AlGa₂InO₆ (space group Pna2₁) by r2SCAN+rVV10 -> maximum eigenvalue of the hole effective-mass tensor 13.03 m_e, separation ΔE between the top valence band and the next lower band at the hole band edge 0.07 eV
TiO2 (space group Pbcn) by r²SCAN -> maximum eigenvalue of the hole effective-mass tensor 12.7 m_e, separation ΔE between the top valence band and the next lower band at the hole band edge 0.07 eV, closest approach in energy of the top valence band to the next lower band around the VBM 0.00 eV, depth of the highest opposite-spin valence state below the valence band maximum 0.00 eV [expt.: TiO2 (anatase, I41/amd): hole mass 0.8 m_e]
GaLiMgO₃ (space group Cmc2₁) by r2SCAN+rVV10 (remark: or more) -> maximum eigenvalue of the hole effective-mass tensor 50 m_e
W18O53(O2) (space group P-1) by r²SCAN (remark: or more) -> maximum eigenvalue of the hole effective-mass tensor 50 m_e
Mg₇O₁₀Zn₃ (space group Pmmn) by a calculation of effective masses (r2SCAN on HSE06's structure, without spin-orbit coupling) (remark: or more) -> maximum eigenvalue of the hole effective-mass tensor 50 m_e
BeS₂Zn (space group Pmn2₁) by r²SCAN (remark: or more) -> maximum eigenvalue of the hole effective-mass tensor 50 m_e
F₇GaSn (space group P2₁) by r2SCAN+rVV10 (remark: or more) -> maximum eigenvalue of the hole effective-mass tensor 50 m_e
CaMg7Ni2O10 (space group C2/m) by r²SCAN -> maximum eigenvalue of the hole effective-mass tensor 39.45 m_e, separation ΔE between the top valence band and the next lower band at the hole band edge 0.04 eV, closest approach in energy of the top valence band to the next lower band around the VBM 0.00 eV, depth of the highest opposite-spin valence state below the valence band maximum 0.00 eV